DFT results

Formula & Space group & System & Theory & Remark & Result \\
\hline
Sc$_{8}$PTe$_{3}$S$_{3}$ & R$\bar{3}$m, No. 166 & neutral N at an interstitial site, 30-atom simulation cell & OFR2 & - & density of states within about 0.4 eV of the Fermi level 0.547 states/eV per atom \\
HfTiInAl & I4/mmm, No. 139 & - & DFT (PBEsol) & - & density of states within about 0.4 eV of the Fermi level 0.730 states/eV per atom; shear modulus (Hill average) 60.65 GPa; Young's modulus (Hill average) 154.3 GPa; highest zone-centre vibration of the computed cell 326.9 cm⁻¹; energy of mixing from Ti2InAl and Hf2InAl in the P4/mmm structure 4.654 meV/atom; Poisson's ratio (Hill average) 0.272 \\
silver indium selenide (AgInSe$_{2}$) & Pna2$_{1}$, No. 33 & (010) surface, slab thickness = 17.1 Å & DFT (PBEsol) & - & ionization potential 5.44 eV \\
Ta$_{16}$Nb$_{4}$C$_{15}$S & Cm, No. 8 & - & hybrid DFT (HSE06) & - & density of states within about 0.4 eV of the Fermi level 0.281 states/eV per atom \\
Y4ZnAl3 & P4/mmm & (110) surface, 10.0 Å film & DFT (r2SCAN) & - & density of states within about 0.2 eV of the Fermi level 0.513 states/eV per atom \\
Ti$_{5}$Co(10$\bar{1}$0) & P6$_{3}$/mmc, No. 194 & slab thickness = 9.4 Å & WC & - & density of states within about 0.2 eV of the Fermi level 1.180 states/eV per atom \\
SrB2C2 & I4/mcm & - & LAK & doubtful: it includes the strain energy of another functional's geometry & energy of formation -0.39 eV per atom \\
VCrRh10 & Cm & - & r²SCAN+rVV10 & - & density of states within about 0.4 eV of the Fermi level 1.091 states/eV per atom; energy of mixing from CrRh5 and VRh5 in the P-62m structure -2.439 meV/atom \\
Y$_{6}$CoI$_{10}$ & P$\bar{1}$, No. 2 & neutral Li at an interstitial site, 34-atom simulation cell & DFT (PBEsol) & doubtful: the moment doesn't fit the electron count, so bands are partly filled on this k-mesh & net spin moment of the cell 0.503 μB; largest spin moment on one atom 0.019 μB \\
YTaAl & P4/nmm & (100) surface, 8.1 Å film & r²SCAN+SOC & - & density of states within about 0.2 eV of the Fermi level 0.982 states/eV per atom \\
Ca$_{2}$ScPt$_{7}$P$_{3}$ & I$\bar{4}$m2, No. 119 & neutral P vacancy (4-fold site), 26-atom supercell, referenced to the pure elements & DFT (r2SCAN) & - & defect formation energy 3.46 eV \\
Y$_{3}$RhZn$_{2}$ & P4/mmm, No. 123 & neutral Y vacancy (8-fold site), 24-atom supercell, referenced to the pure elements & MACE-MPA-0 (machine-learned potential) & - & defect formation energy 2.10 eV \\
MgCd$_{3}$Se$_{2}$Te$_{2}$ & Cm, No. 8 & - & DFT (PBEsol) & - & bulk modulus 45 GPa \\
Zr2Al3 & Fdd2 & (100) surface, 4.8 Å film & N12 & - & calculated band gap 0.00 eV \\
Cs$_{2}$SnCl$_{4}$I$_{2}$ & I4/mmm, No. 139 & - & hybrid DFT (HSE06) & - & mean electron mass 0.48 electron masses \\
LaFeCoB$_{2}$(100) & I$\bar{4}$m2, No. 119 & slab thickness = 5.4 Å & DFT (PBEsol) & doubtful: this method may have relaxed the cell to another structure than the given one & density of states within about 0.2 eV of the Fermi level 0.949 states/eV per atom \\
FePd$_{3}$Cu(010) & Cmcm, No. 63 & slab thickness = 8.9 Å & DFT (PBEsol) & - & net moment 0.85 μB per atom \\
ScZrGe & P4/nmm & (001) surface, 22.5 Å film & DFT (PBEsol) & - & density of states within about 0.2 eV of the Fermi level 0.751 states/eV per atom \\
Ta5Mo3 & I4mm & W substituting for Ta (site 1 of 4), 1 in 20 & DFT (r2SCAN) & - & substitution energy 0.01 eV \\
CrIr$_{2}$Zn & P4/mmm, No. 123 & - & MS-B86bl & - & density of states within about 0.2 eV of the Fermi level 0.644 states/eV per atom; mean Fermi velocity 5.151 10⁵ m/s \\
SrNi4In2 & I4/mcm & (101) surface, 5.5 Å film & hybrid DFT (HSE06) & - & calculated band gap 0.00 eV \\
Ta$_{4}$Mo$_{4}$S$_{2}$Se$_{13}$I & Cm, No. 8 & - & rVV10 & - & density of states within about 0.4 eV of the Fermi level 0.473 states/eV per atom \\
La6IrCo & R-3 & (10-10) surface, 7.8 Å film & DFT (r2SCAN) & - & calculated band gap 0.00 eV \\
BeZn$_{2}$SSe$_{2}$(100) & Imm2, No. 44 & slab thickness = 3.8 Å & hybrid DFT (HSE06) & - & ionization potential 6.45 eV \\
anti-bixbyite zinc nitride & - & Cd on the Zn site, 1 out of 24 & rev-vdW-DF2+U & - & calculated gap between filled and empty levels 0.099 eV \\
V$_{3}$IrRh & Cmmm, No. 65 & - & MS-PBEl & doubtful: it includes the strain energy of another functional's geometry & energy of formation -0.31 eV per atom \\
Cu2CdSiS2Se2 & P1 & - & DFT (r2SCAN) & - & mean electron mass 0.16 electron masses \\
FeCoNi & - & (001)-oriented film, about 11 Å thick, orientation given in the ordered crystal's axes, with manganese in place of the outermost iron & hybrid DFT (HSE06) & - & calculated band gap 0.00 eV \\
Pt$_{2}$Ga$_{2}$Al & P$\bar{3}$m1, No. 164 & - & DFT (PBEsol) & - & volume 16.1 Å³ per atom \\
K2IrCl2Br4(110) surface & C2/m, monoclinic & 11.5 Å film & SevenNet-0 (machine-learned potential) & - & surface energy 0.05 J/m² \\
Hf$_{2}$AsP & R3m, No. 160 & - & r²SCAN+SOC & - & density of states within about 0.4 eV of the Fermi level 0.177 states/eV per atom \\
GaAl$_{5}$PAs$_{5}$ & Pmm2, No. 25 & neutral Al antisite on the As site (site 2 of 5), 24-atom supercell, referenced to the pure elements & PET-OMAD-S+D3(BJ) (machine-learned potential) & - & defect formation energy 3.12 eV \\